Computed values

Crystal & Symmetry & Theory & Computed maximum bandgap in the neighbourhood of the Fermi energy [eV] & Computed energy separation between the highest filled and lowest empty states [eV] \\
\hline
Cs2CaI4 & I4/mmm, No. 139 & PBEsol & 3.579 & 3.579 \\
Y2CI2 & R-3m, No. 166 & HSE06+D3(BJ) & 1.175 & 1.175 \\